Simulation summary

Bi2SbTe (space group R-3m), (10-10) surface plane, 8.0 Å slab by optB86b-vdW (remark: doubtful) => DOS near E_F (about ±0.2 eV) 0.497 states/eV per atom
NbPbF6 (space group Fm-3m), (001) surface plane, 8.8 Å slab by r2SCAN meta-GGA (remark: doubtful: a missing or small moment may come from starting with too little spin, or none) => DOS near E_F (about ±0.2 eV) 1.282 states/eV per atom
AuAg2S2 (space group I4/mmm), (101) surface, 7.2 Å film by r2SCAN meta-GGA => DOS near E_F (about ±0.2 eV) 0.500 states/eV per atom
Ir2CoAl (space group P3m1) by DFT (PBEsol) => DOS near E_F (about ±0.2 eV) 1.103 states/eV per atom, ⟨v_F⟩ 2.728 10⁵ m/s, spin polarization around the Fermi energy -9.76 %, polycrystalline shear modulus in the Voigt-Reuss-Hill approximation 136.4 GPa, Hill-averaged Young's modulus 347.8 GPa, second-order elastic constant C11 475.6 GPa